Calculated properties

| formula | functional | remark | result |
|---|---|---|---|
| the gas-phase insertion Ti(CH3)2Cp2 + SiH2 → Ti(SiH2CH3)(CH3)Cp2 | ωB97M-V//ωB97X-D3(BJ) | this method missed its lab check on transition metals' reaction enthalpies | reaction enthalpy at 298 K -279.4 kJ/mol; Gibbs energy of reaction at 100 °C and 1 bar -218.4 kJ/mol; Gibbs energy of reaction at 200 °C and 1 bar -201.9 kJ/mol; Gibbs energy of reaction at 300 °C and 1 bar -185.5 kJ/mol; Gibbs energy of reaction at 400 °C and 1 bar -169.2 kJ/mol |
| gas-phase ligand exchange via proton transfer IrCl(CO)$_{3}$ + (CH$_{3}$)$_{3}$CNH$_{2}$ → Ir((CH$_{3}$)$_{3}$CNH)(CO)$_{3}$ + HCl | PBE0-D3(BJ)//ωB97X-D3(BJ) | the same calculation in ωB97M-V missed its lab check on transition metals' reaction enthalpies | reaction enthalpy at 298 K 89.2 kJ/mol |
| gas-phase oxidative addition Rh(EtCp) + Cl2 → Rh(EtCp)Cl2 | PW6B95-D3(BJ)//ωB97X-D3(BJ) | the same calculation in ωB97M-V missed its lab check on transition metals' reaction enthalpies | reaction enthalpy at 298 K -446.0 kJ/mol |
| the gas-phase protolysis SiCl(CH3)(OCH3)2 + CH3OH → SiCl(OCH3)3 + CH4 | PW6B95-D3(BJ)//ωB97X-D3(BJ) | - | reaction enthalpy at 298 K -111.6 kJ/mol |
| Ir(PF$_{3}$)$_{4}$ + H$_{2}$ abstraction channel of the gas-phase H + IrH(PF$_{3}$)$_{4}$ reaction | PW6B95-D3(BJ)//ωB97X-D3(BJ) | the same calculation in ωB97M-V missed its lab check on transition metals' reaction enthalpies; strong spin-orbit coupling is left out | reaction enthalpy at 298 K -95.4 kJ/mol |
| gas-phase abstraction Ru(MeCp)2 + NH2 → Ru(cyclo[C(CH2)CHCHCHCH])(MeCp) + NH3 | r2SCAN-D4//ωB97X-D3(BJ) | the same calculation in ωB97M-V missed its lab check on transition metals' reaction enthalpies | reaction enthalpy at 298 K -65.5 kJ/mol |
| the gas-phase oxidative addition IrCl(CO)2 + CH3OH → IrH(CH3O)Cl(CO)2 | PW6B95-D3(BJ)//ωB97X-D3(BJ) | the same calculation in ωB97M-V missed its lab check on transition metals' reaction enthalpies | reaction enthalpy at 298 K -27.3 kJ/mol |
| the gas-phase protolysis CoCl2 + (CH3)3CNH2 → Co((CH3)3CNH)Cl + HCl | PW6B95-D3(BJ)//ωB97X-D3(BJ) | the same calculation in ωB97M-V missed its lab check on transition metals' reaction enthalpies | reaction enthalpy at 298 K 76.6 kJ/mol |
| protonolysis reaction AlH(C$_{2}$H$_{5}$)$_{2}$(g) + H$_{2}$(g) → AlH$_{2}$(C$_{2}$H$_{5}$)(g) + C$_{2}$H$_{6}$(g) | ωB97M-V//ωB97X-D3(BJ) | - | reaction enthalpy at 298 K -21.7 kJ/mol; Gibbs energy of reaction at 100 °C and 1 bar -32.1 kJ/mol; Gibbs energy of reaction at 200 °C and 1 bar -35.0 kJ/mol; Gibbs energy of reaction at 300 °C and 1 bar -37.5 kJ/mol; Gibbs energy of reaction at 400 °C and 1 bar -39.9 kJ/mol |
| gas-phase reaction Pt(MeCp)(CH3)3 + TiCl$_{4}$ → Pt(MeCp)(CH3)2Cl + Ti(CH$_{3}$)Cl$_{3}$ | ωB97M-V//ωB97X-D3(BJ) | not checked against measurements | reaction enthalpy at 298 K 73.2 kJ/mol; Gibbs energy of reaction at 100 °C and 1 bar 67.2 kJ/mol; Gibbs energy of reaction at 200 °C and 1 bar 65.0 kJ/mol; Gibbs energy of reaction at 300 °C and 1 bar 62.6 kJ/mol; Gibbs energy of reaction at 400 °C and 1 bar 60.1 kJ/mol |
| gas-phase abstraction Mo((CH3)3CN)2Cl2 + SiH3 → Mo((CH3)3CN)2Cl + SiH3Cl | PW6B95-D3(BJ)//ωB97X-D3(BJ) | the same calculation in ωB97M-V missed its lab check on transition metals' reaction enthalpies | reaction enthalpy at 298 K -44.6 kJ/mol |
| YCl$_{3}$ + SiCl$_{3}$ → YCl$_{2}$ + SiCl$_{4}$ (abstraction, gas phase) | PW6B95-D3(BJ)//ωB97X-D3(BJ) | the same calculation in ωB97M-V missed its lab check on transition metals' reaction enthalpies | reaction enthalpy at 298 K 58.8 kJ/mol |
| the gas-phase oxidative addition Co(CO)3 + CH4 → CoH(CH3)(CO)3 | r2SCAN-D4//ωB97X-D3(BJ) | the same calculation in ωB97M-V missed its lab check on transition metals' reaction enthalpies; a species has a lower, rearranged form | reaction enthalpy at 298 K 61.6 kJ/mol |
| protonolysis reaction MoH$_{2}$(O)Cl$_{2}$(g) + H$_{2}$(g) → MoH$_{3}$(O)Cl(g) + HCl(g) | PW6B95-D3(BJ)//ωB97X-D3(BJ) | the same calculation in ωB97M-V missed its lab check on transition metals' reaction enthalpies | reaction enthalpy at 298 K 81.4 kJ/mol |
| exchange reaction SiF$_{4}$(g) + BBr$_{3}$(g) → SiBrF$_{3}$(g) + BBr$_{2}$F(g) | r2SCAN-D4//ωB97X-D3(BJ) | not checked against measurements | reaction enthalpy at 298 K -5.9 kJ/mol |
| protonolysis reaction SiBr$_{4}$(g) + HN(CH$_{3}$)$_{2}$(g) → SiBr$_{3}$N(CH$_{3}$)$_{2}$(g) + HBr(g) | ωB97M-V//ωB97X-D3(BJ) | - | reaction enthalpy at 298 K 0.4 kJ/mol; Gibbs energy of reaction at 100 °C and 1 bar 1.9 kJ/mol; Gibbs energy of reaction at 200 °C and 1 bar 2.4 kJ/mol; Gibbs energy of reaction at 300 °C and 1 bar 2.9 kJ/mol; Gibbs energy of reaction at 400 °C and 1 bar 3.3 kJ/mol |